When tetragonal Ni2 Pd1 Sc3(110) surface (P4/mmm, #123) (film thickness 9.0 Å) is calculated with SCAN+rVV10, the density of states within about 0.2 eV of the Fermi energy is 0.606 states/eV per atom.
When a (100) film of La3Pd (about 7 Å thick, with Ce for the outermost La) is calculated with GGA-PBEsol, the density of states within about 0.2 eV of the Fermi energy is 2.329 states/eV per atom, the spin polarization P close to the Fermi level is 45.92 % and the highest spin moment of any atom is 1.026 μB.